Computed values

stannite-type Cu2CdGeTe4(110) surface by DFT-r2SCAN (remark: on (110), next to Cu) -> r2SCAN H2(g) dissociative chemisorption barrier 0.601 eV, r²SCAN barrier height ΔE‡ for dissociating adsorbed H2 0.79 eV, ETS(H2 dissociation, r²SCAN) 0.60 eV
tetragonal Ag7 Ba16 Na1 O32 Sc8 (I4/mmm) by DFT-r2SCAN -> net spin moment 0.0 μB per atom
RbAuSnSe3 (P4cc) by DFT-HSE06 -> theoretical electronic band gap 2.3 eV
monoclinic C3 O2 Zr8(10-1) surface (C2/m) by DFT-r2SCAN -> electron work function 3.7 eV
monoclinic magnesium thiochromite (C2/m) by DFT-r2SCAN -> maximum local moment m_max 2.67 μB, μ0M 0.00 T, energy gain of the FM state over the most stable alternative spin configuration -16 meV per magnetic atom
Ag2Ga2TeS3 (C2) by an optimally tuned hybrid (PBE-based) -> tuned short-range exact-exchange mixing parameter 31.0 %, mean-square spread of the Wannier orbital chosen for optimal tuning 3.07 Å²
Lu2Ru2O7 (Fd-3m), interstitial K by DFT-r2SCAN (remark: with one Lu atom pushed out of its site, may include the filling of a band) -> binding energy of a single interstitial K atom -3.39 eV, voltage on addition of one K atom -3.39 V
tetragonal Ag1 Na2 Sn2(101) surface (I41/amd) by the study of adsorption in HSE06 (starting from r²SCAN+rVV10's structures) -> E_ads of COOH (HSE06) -0.96 eV, E_ads of HCOO (HSE06) -1.96 eV, E_ads(COOH) − E_ads(HCOO) (HSE06) 1.003 eV
D022 VNi3 (I4/mmm), (111) surface, no spin by DFT-r2SCAN -> electron work function 4.6 eV
tetragonal Cd1 Mg1 Se2 (P-4m2), Cu atom occupying a Cd lattice site (CuCd) by the study of a defect (r²SCAN+rVV10, against HSE06's band edges, with one trapped carrier's self-interaction removed) -> E_f(defect) at EF = (EV + EC)/2 for the most favorable chemical potentials 0.34 eV
orthorhombic Ge1 Nd1 Pd2(101) surface (Pnma) by RPBE (remark: on (101), S nearest to Nd, H to Ge) -> dissociation barrier of adsorbed H2S (RPBE) 0.07 eV, DFT-RPBE transition state energy for dissociative chemisorption of H2S -0.366 eV
monoclinic As1 Cd2 P3 Si2 (C2) by r²SCANh -> theoretical Eg^dir 1.99 eV, mass density 4.28 g/cc, energy relative to competing phases 3 meV/atom